Computed values

Within r2SCAN, WC (P-6m2) (WC prototype, isotropic in-plane tensile strain in (11-20), out-of-plane dimension relaxed) is found to have a minimum phonon frequency over q-points commensurate with a small supercell at a biaxial strain of 8% (excluding acoustic modes at Γ, imaginary given as negative) of 3.67 THz and a minimum phonon frequency over q-points commensurate with a small supercell at a biaxial strain of 10% (excluding acoustic modes at Γ, imaginary given as negative) of 3.09 THz.
the reaction MoP(PF3)* → MoP* + PF3* on Mo/N-terminated β-Mo2N(001) was studied in r²SCAN+rVV10//rev-vdW-DF2 (remark: this method puts whole depositions too far uphill), where its reaction energy for separately adsorbed reactants and products equals 0.43 eV.
Within binary-encounter-Bethe (BEB) theory on G0W0 levels//ωB97X-D3(BJ), gaseous SiH2Br (name: bromosilyl radical) (remark: not checked against measurements) is found to have a rate coefficient for ionization by electron impact (Maxwell–Boltzmann distribution, k_BT_e = 2 eV) of 3.4e-16 m³/s, a rate coefficient for ionization by electron impact (Maxwell–Boltzmann distribution, k_BT_e = 3 eV) of 2.6e-15 m³/s, a rate coefficient for ionization by electron impact (Maxwell–Boltzmann distribution, k_BT_e = 5 eV) of 1.6e-14 m³/s and a rate coefficient for ionization by electron impact (Maxwell–Boltzmann distribution, k_BT_e = 10 eV) of 7.2e-14 m³/s.
Ti_Ga at the Ga core of the 90° Shockley partial dislocation in GaAs (F-43m) (Burgers vector 1/6⟨112⟩, line along ⟨110⟩, glide plane (111), core structure: glide set, with the double-period reconstruction, one defect per 16.0 Å of line) was studied in r2SCAN (remark: not checked against measurements), where its ε(+1/0) − E<sub>VBM</sub>,bulk at the core equals 0.50 eV and its charge transition level ε(+1/0) in the bulk, relative to the VBM equals 0.37 eV.
Within r²SCAN+rVV10, the reaction O-Ti(C5H5)(NMe2)2* + O3 → O-Ti(NMe2)2(C5H5O3)* (oxidant's insertion; following O-H* + TiCp(NMe2)3 → O-Ti(C5H5)(NMe2)2* + HNMe2; the grafted Ti is bonded to one O of the surface) on α-cristobalite SiO<sub>2</sub>(101) with 4.9 Q3 silanols (single Si-OH) per nm² (1.63 nm² surface cell) is found to have a smaller of the two new carbon–oxygen bond lengths in the product structure of 1.45 Å and a larger of the two new carbon–oxygen bond lengths in the product structure of 1.46 Å.
polar orthorhombic (Pca21) HfO<sub>2</sub> with Be on 3.12% of the cation sites and compensating vacancies on 1.56% of the O sites ((111) thin film, in-plane biaxial strain 0%, one Hf<sub>31</sub>BeO<sub>63</sub> quasirandom supercell, homogeneous ferroelectric switching along the Pbcm path in which O²⁻ penetrates the cation planes) was studied in r²SCAN+rVV10 (remark: not checked against measurements), where its polarization switching barrier equals 175.5 meV per formula unit, its E<sub>reversed</sub> − E<sub>initial</sub> (dopants fixed in place) equals 14.2 meV per formula unit, its half of the polarisation reversal 2P_s along the c-axis equals 70.2 μC/cm² and its out-of-plane P<sub>s</sub> equals 41.1 μC/cm².
a cluster of 6 aluminum atoms on the bare (001) face of C54 TiSi<sub>2</sub> was studied in r²SCAN+rVV10 (remark: the thin slab distorts; the surface is metastable, as it has a lower form; this method missed its lab check; reactions weren't searched for, so a lower one may exist), where its energy of the surface-bond-breaking configuration relative to the lowest-energy intact configuration equals 0.01 eV.
Within rev-vdW-DF2, the reaction SiH3CH3* → CH3* + SiH3* on Ni/Si-terminated NiSi(111) precovered with 5.2 CH3 per nm² (surface cell area 1.16 nm²) (remark: this method missed its lab check on clean surfaces' barriers; the barrier may be too high, as the path starts above the reactants' lowest state; the layer rearranges into a higher form than its reference, and a lower one may exist) is found to have an E<sub>TS</sub> − E<sub>IS</sub>, with the adsorbed reactant as initial state of 1.67 eV, an activation energy of the reverse reaction from the separately adsorbed products of 1.30 eV and an apparent activation energy relative to the gas-phase reactant of 1.40 eV.
The N–N complex (N<sub>C</sub>–N<sub>C</sub>) in 4H-SiC (lowest-energy structure taken separately for each charge) was studied in HSE06 (remark: it may have changed its form; not checked against measurements), where its formation energy at +2% (001) biaxial strain relative to the unstrained crystal, q = 0 equals -396 meV and its strain-induced shift in formation energy for the lowest-energy defect orientation, uniaxial stress along [100], +1% strain, q = 0 equals -81 meV.
the loss of one H atom from adsorbed H<sub>2</sub>O to the Mo(110) surface, leaving OH* and H*, at a C<sub>6</sub>H<sub>6</sub> precoverage of 1.7 per nm² (surface cell area 1.75 nm²) was studied in harmonic transition-state theory on rev-vdW-DF2 (remark: this method missed its lab check on clean surfaces' barriers), where its log10(k<sub>1</sub>/s⁻¹), forward step, T = 200 °C equals 9.9, its log10(k<sub>1</sub>/s⁻¹), forward step, T = 300 °C equals 10.4, its log10(k<sub>1</sub>/s⁻¹), forward step, T = 400 °C equals 10.7 and its log10 of the reverse reaction rate per site in s⁻¹ at unit coverages and 300 °C equals -1.6.
Within rev-vdW-DF2, O<sub>2</sub> adsorbed on the (111) surface of rhodium precovered with 1.3 hfac per nm² (1.57 nm² cell, hfac: hexafluoroacetylacetonate) is found to have a shortest adsorbate-to-substrate O–Rh bond distance of 1.97 Å and an intra-adsorbate O–O bond length of 1.42 Å.
Within r2SCAN, an O atom (bonded to 4 Zn; 2.66 Å from the defect) at interstitial H (charge -1; as H on metal; nearest metals Zn at 1.7 Å, Zn at 1.8 Å, Zn at 1.9 Å, Zn at 2.6 Å and Zn at 3.3 Å) in Ga-Zn-O in the amorphous phase (Ga:Zn at. ratio 1:2) (remark: such values missed their lab check; a learned potential made the glass; usually not the lowest form at this charge) is found to have a ¹⁷O QCC (C_Q) of 2.57 MHz and an electric field gradient asymmetry parameter of 0.56.
Within r²SCAN-D4//ωB97X-D3(BJ), the gas-phase abstraction Si(CH3)4 + CH3 → Si(CH2)(CH3)3 + CH4 (remark: the same calculation in ωB97M-V missed its lab check on activation energies) is found to have a ΔH‡ (298 K, doublet path, vs. separated reactants) of 37.1 kJ/mol.
Within r²SCAN + T-matrix and Boltzmann transport, a Ga atom occupying a Zn lattice site (Ga<sub>Zn</sub>) in ZnTe (defects of charge +1 at 1 × 10²⁰ cm⁻³, no scattering by free electrons or holes) (remark: this method missed its lab check on dopants that give free carriers; the defect's scattering is probably a little low) is found to have a phonon thermal conductivity at 300 K with mean free paths limited to 20 nm by boundary scattering of 2.92 W/(m K), a phonon thermal conductivity at 300 K with mean free paths limited to 100 nm by boundary scattering of 6.27 W/(m K) and a phonon thermal conductivity at 300 K with mean free paths limited to 1000 nm by boundary scattering of 12.3 W/(m K).
Within r2SCAN, interstitial W at the perfect 60° dislocation in Si (Fd-3m) (Burgers vector 1/2⟨110⟩, line along ⟨110⟩, glide plane (111), core structure: glide set, with a 5/7 ring and its core atoms paired along the line, one defect per 15.4 Å of line) (remark: this method missed its lab check; the clean dislocation would itself be charged) is found to have an E<sub>b</sub> to the dislocation (q = 0, E<sub>b</sub> > 0 attractive) of 0.54 eV.
A surface O atom (bonded to H, and to Si of the adsorbate; 2.0 Å above the adsorbate-free surface's top heavy atom) beside reacted SiH2(NHtBu)2 (split into C8H21N2Si (on Cu and O) and OH (with O from the slab, with no bond to the surface)) on bare (111) face of Cu<sub>2</sub>O (adsorbate coverage of 0.81 per nm²) was studied in r²SCAN ΔSCF on r²SCAN+rVV10 geometries (remark: its lab check passed, but had no case like this; another termination may be more stable; the surface is metastable, as it has a lower form; includes a rearrangement of the slab; other products may be lower), where its O 1s core ionization energy (relative to the vacuum level of the surface with no adsorbate, calibrated using one experimental peak) equals 536.94 eV, its O 1s relative binding energy (substrate line set to zero) equals 1.21 eV, its ΔBE_initial(O 1s) vs. substrate peak equals -0.57 eV and its core-hole screening contribution to the O 1s BE shift relative to the substrate signal equals 1.78 eV.